r²SCAN run on SrNi2F6 (I-42m, tetragonal) finished: density = 4.43 g cm⁻³, cohesive energy of the solid = 4.69 eV/atom
r²SCAN run on BaY2MgO5 (Immm, orthorhombic) finished: density = 5.63 g cm⁻³, energy above the convex hull of competing phases = 21 meV/atom, cohesive energy of the solid = 6.34 eV/atom